HSE predicts that ordered Sn0.6Si0.3Ge0.1 in R3m, No. 160 has a Sn3Ge2–Sn3Si2 mixing energy (R3m endmembers as reference) of 5.447 meV atom⁻¹.